bare molybdenum(110), reaction MoO2Cl2 → MoO2Cl* + Cl* at a full inhibitor layer of trimethylamine (bound by NMe3 → C3H8N* + ½ H2; 3.3 per nm²), supercell area 1.54 nm², p_gas = 10 Pa by transition-state theory on optB88-vdW//r²SCAN+rVV10 (remark: not checked against measurements; the product can fall back, so it assumes a further step that takes 1 s; with estimated vibrations) -> log10 of net reaction events per site per second at 250 °C, disregarding competing reactions -5.1, log10 of net reaction events per site per second at 400 °C, disregarding competing reactions -3.9, log10 of net reaction events per site per second at 550 °C, disregarding competing reactions -3.2
α-cristobalite SiO2(101) with 4.9 single silanols per nm², etch step (*CH2)SiF2(CH3) + HCl(g) → *CH3 + SiClF2(CH3)(g) (HCl breaking the last Si-C back bond), 1.63 nm² cell by r²SCAN+rVV10 (remark: charges from the smooth valence density) -> atoms-in-molecules charge on the reacting carbon atom in the transition structure -1.11 e, atoms-in-molecules charge on the reacting silicon atom in the transition structure 2.99 e, atoms-in-molecules charge on the reacting chlorine atom in the transition structure -0.69 e, atoms-in-molecules charge on the reacting hydrogen atom in the transition structure 0.07 e